DFT results

C (carbon) (Fd-3m, No. 227), molybdenum at an interstitial site / DD-RSH-CAM / dNN(Mo–C) at q = +1: 1.82 Å / dNN(Mo–C) at q = 0: 1.73 Å / dNN(Mo–C) at q = -1: 1.73 Å